Computed values

NaLiTaNbO6 (R3) was studied in SevenNet-0 (machine-learned potential), where its θ_D^el equals 432.4 K.
BaAgCuO2 (C2/c) was studied in GGA-PBE, where its θ_D^el equals 220.9 K.
Within GFN1-xTB (tight binding), ordered InAs0.5P0.5 (P-4m2, No. 115) is found to have a θ_D^el of 211.5 K.
Zn2Cd2SSe3 (Pm, No. 6) was studied in Stillinger-Weber (force field), where its θ_D^el equals 289.8 K.
In2AuCu (Cmmm, No. 65) was studied in SevenNet-0 (machine-learned potential), where its θ_D^el equals 144.9 K.
Within SevenNet-0 (machine-learned potential), Bi4O4IBr3 (Pm, No. 6) is found to have a θ_D^el of 126.5 K.
Within r2SCAN meta-GGA, CdSnAsP (Cc) is found to have a θ_D^el of 260.0 K.
ordered PbSe0.25S0.75 (Pm-3m, No. 221) was studied in GGA-PBEsol, where its θ_D^el equals 221.6 K.